First-principles data

Within VASP (PBEsol with hybrid band edges), GaAs, doped with 10^17.05 cm⁻³ Be, grown at 725 °C with anion share 0 is found to have a log10 of the holes per cm³ of 17.03, a log10 of the compensating charge per cm³ of 12.23 and a supersaturation of -0.797 eV. a crystal of SnO grown at anion share 1 and a temperature of 400 °C, with potassium doping of 10^17 per cm³ was studied in VASP (PBEsol with hybrid band edges), where its log10 of the holes per cm³ equals 17.00, its acceptor level equals 0.0606 eV and its supersaturation equals -0.0230 eV. MoS2, doped with 10^19 cm⁻³ Nb, grown at 700 °C with anion share 0.1 was studied in VASP (PBEsol with hybrid band edges), where its log10 of the holes per cm³ equals 17.83, its acceptor level equals 0.177 eV and its supersaturation equals -0.179 eV. Within our DFT code (r2SCAN), Si with 20% Ge, doped with 10^19.5 cm⁻³ Ga, grown at 800 °C is found to have a log10 of the holes per cm³ of 19.50 and a supersaturation of -0.295 eV. Within VASP (PBEsol with hybrid band edges), a crystal of GaSb grown at anion share 0.2 and a temperature of 520 °C, with silicon doping of 10^18.5 per cm³ is found to have a log10 of the holes per cm³ of 18.58, an acceptor level of 0.0101 eV, a log10 of the compensating charge per cm³ of 14.78, a log10 of the solubility per cm³ of 19.54 and a supersaturation of -0.327 eV. Within our DFT code (r2SCAN), a crystal of GaP grown at anion share 0.45 and a temperature of 750 °C, with beryllium doping of 10^17.3 per cm³ is found to have a log10 of the holes per cm³ of 17.26 and a supersaturation of -1.04 eV. Within our DFT code (r2SCAN), diamond (C) with 10^19 cm⁻³ of boron incorporated during growth at 1500 °C is found to have a log10 of the holes per cm³ of 17.80, a log10 of the solubility per cm³ of 20.04 and a supersaturation of -0.753 eV. ZnTe, doped with 10^17.9 cm⁻³ P, grown at 750 °C with anion share 0.55 was studied in HSE (33% exact exchange) defect energies in mass action, where its log10 of the holes per cm³ equals 17.78 and its log10 of the compensating charge per cm³ equals 12.01.